## In4S5 (C2/m)
r2SCAN+rVV10 results
width of the clear window above the lowest plasmon: 0.77 eV
width of the hyperbolic range of photon energy: 0.00 eV
chroma C*: 22
lightness L*: 43
redness a*: 3
yellowness b*: -22